* BiSbTe in P4/nmm: r2SCAN meta-GGA formation enthalpy 0.06 eV/atom
* C5H5NO3 in P-1: LAK (remark: doubtful: it includes the strain energy of another functional's geometry) formation enthalpy -0.44 eV/atom
* CePt2Zn3 in P6/mmm, -3% (0001) biaxial strain: DFT (PBEsol) unit-cell edge length a 5.105 Å, lattice parameter c 4.405 Å, mass density 12.13 g/cm^3, mean nearest-neighbour distance 2.651 Å, shortest Zn–neighbor distance in the first coordination shell 2.553 Å, distance from zinc to the furthest atom in its first coordination sphere 2.650 Å
* AgPtSn6 in R-3: DFT (PBEsol) formation enthalpy -0.12 eV/atom
* Mo2Ni3Ru3 in P-6m2: PET-OMat-S (machine-learned potential) (remark: without LO-TO splitting) highest Γ-point phonon frequency 271 cm⁻¹
* KNaBeGeF6 in R3: PET-MAD-S 1.6+D3(BJ) (machine-learned potential) (remark: without LO-TO splitting) highest Γ-point phonon frequency 1048 cm⁻¹
* FeHZr in Pmma: PBEsol+SOC average DOS within approximately ±0.2 eV of the Fermi level 0.466 states/eV per atom, maximum site-projected spin moment 1.177 Bohr magnetons, max. abs. orbital moment on a single atom 0.033 Bohr magnetons
* OSb2Yb4 in I4/mmm: HSE06 hybrid DFT (remark: 4f levels left out) calculated energy band gap 1.03 eV
* MnFe4Pt4Ni in P4mm: PET-OMat-S (machine-learned potential) lowest zone-center optical phonon frequency (negative if imaginary) 43.98 cm⁻¹
* NaIn2I3 in Immm: SevenNet-0 (machine-learned potential) formation enthalpy -0.85 eV/atom
* CClN in Imm2: rev-vdW-DF2 harmonic average of the effective mass of holes over crystal directions 1.545 m₀
* As3B2In2Sb in Fmm2, at p = 2 GPa: OFR2 average DOS within approximately ±0.2 eV of the Fermi level 0.054 states/eV per atom
* Ta3V4 in I4/mmm: MVS calculated energy band gap 0.00 eV
* AlCr in P4/nmm: r2SCAN meta-GGA bulk elastic modulus 172 GPa
* C4H4TlI3N2 in P-1: DFT-LDA calculated lowest direct band-gap energy E_dir 1.735 eV
* GaPt2Sc3 in Immm, -1% (010) biaxial strain: r2SCAN meta-GGA mean atomic volume 18.6 Å3/atom
* gamma-cesium lead iodide in Pnma, +0.75% (001) biaxial strain: M06-SX calculated energy band gap 3.46 eV
* CsCl-type InLa in Pm-3m, lattice parameters set to MgLa values: DFT (PBEsol) average DOS within approximately ±0.2 eV of the Fermi level 0.574 states/eV per atom, average band velocity magnitude at EF 3.318 10⁵ m/s, G_Hill 20.71 GPa, Young's modulus (Voigt–Reuss–Hill average) 54.86 GPa, single-crystal elastic constant C11 62.30 GPa, single-crystal elastic constant C12 47.18 GPa
* Hf3Sc3Ru4Ir2 in P4/mmm: HSE06 hybrid DFT calculated energy band gap 0.00 eV
* L12 Al3Pu: OFR2 average DOS within approximately ±0.4 eV of the Fermi level 1.030 states/eV per atom, maximum site-projected spin moment 5.098 Bohr magnetons
* Sc2MnCuSi4 in Amm2: DFT (PBEsol) formation enthalpy -0.52 eV/atom
* InMg4Pt3 in P4/mmm: DFT (PBEsol) average DOS within approximately ±0.2 eV of the Fermi level 0.296 states/eV per atom
* AgInVF6 in F-43m: DFT-LDA average DOS within approximately ±0.2 eV of the Fermi level 0.899 states/eV per atom, spin polarization around the Fermi energy 100 %, maximum site-projected spin moment 1.032 Bohr magnetons
* N2TaY in P3m1, 25% unlike-species pairs, P3m1 ordering: r2SCAN meta-GGA formation enthalpy -1.47 eV/atom
* NiY2Zn3 in Pmm2: optB88-vdW calculated energy band gap 0.00 eV
* AuRhSe2 in P63/mmc: N12 single-crystal elastic constant C33 256.7 GPa, single-crystal elastic constant C44 13.09 GPa, Poisson's ratio νH in the Hill approximation 0.372, longitudinal acoustic velocity (polycrystalline average) 3.787 km/s, S-wave velocity of the polycrystalline material 1.709 km/s, Debye temperature (elastic) 205.7 K
* N2OZr2 in I4/mmm, +1% (100) biaxial strain: SCAN+rVV10 mean atomic volume 17.8 Å3/atom
* Ag3AuGa8Ti4 in I4/mmm: DFT (PBEsol) mean atomic volume 15.6 Å3/atom
* Pb5S2SeTe2 in I4mm, at p = 4 GPa: HSE06 hybrid DFT volume change -8.814 %
* Ge2STe3Zn2 in P4/mmm: SevenNet-0 (machine-learned potential) G_Hill 26.27 GPa, Young's modulus (Voigt–Reuss–Hill average) 66.67 GPa, single-crystal elastic constant C11 85.75 GPa, single-crystal elastic constant C12 44.00 GPa, single-crystal elastic constant C13 19.58 GPa, single-crystal elastic constant C33 95.63 GPa
* Ge3HfO8 in P-1, 41% unlike-species pairs, P-1 ordering: PBEsol0 calculated energy band gap 5.22 eV
* Au4Bi3Ga3 in P3m1, -0.5% (0001) biaxial strain: r2SCAN+SOC calculated energy band gap 0.00 eV